{"compound": "Cu2CoSiO5", "space_group": "#12", "method": "r2SCAN+U", "net magnetization [μB/atom]": 0.00}